{"formula": "trigonal Zn2AgAu2Ca", "sg": "P-3m1", "case": "ε_biax = -3% in the (0001) plane, all other strains zero", "xc": "HSE06", "lowest zone-center optical phonon frequency (negative if imaginary) [cm^-1]": 65.51}
{"formula": "orthorhombic Al3Cu2NiHfY2", "sg": "Amm2", "xc": "PBEsol", "lowest zone-center optical phonon frequency (negative if imaginary) [cm^-1]": 102.5, "e-ph coupling constant": 0.509, "electron mean free path λ (300 K) [nm]": 3.293}
{"formula": "monoclinic Pb2Be2P3Sb", "sg": "C2", "xc": "PBEsol", "lowest zone-center optical phonon frequency (negative if imaginary) [cm^-1]": 57.23}
{"formula": "L12 Co3Ta", "sg": "Pm-3m", "case": "ε_biax = +2.4% in the (111) plane, all other strains zero", "xc": "r2SCAN", "lowest zone-center optical phonon frequency (negative if imaginary) [cm^-1]": 158.7}